Compound	Space group	Case	Method	Result
rhombohedral Mg3ZnO4	R-3m	at 3 GPa	GGA-PBEsol	volume 9.3 A^3/atom
In2Te3	-	sheet	r²SCAN	mean distance to the closest neighbouring atom 2.931 Å; vertical distance between the top and bottom atoms 6.986 Å; a 4.254 Å; mean bond length between the In site and its 6 nearest neighbours 3.021 Å